Calculations on monoclinic digallium triselenide (element: Se) with r2SCAN, with a core hole yield an average Se 3d5/2 binding energy (core-hole method) of 53.71 eV and a range of Se 3d5/2 core-level binding energies across sites of 0.77 eV. Calculations on Ba₃W₂O₉ (space group No. 167) with r2SCAN+rVV10 yield a modulus of rigidity (G) of 34 GPa and an elastic modulus of 89 GPa. Calculations on Cu₃₂N (space group No. 221) (treated as non-magnetic) with DFT (r2SCAN) yield a volume per atom of 11.4 Å³ per atom. Calculations on ZrV₂Se₄ (space group No. 12) with DFT (r2SCAN) yield a volume per atom of 21.5 Å³ per atom.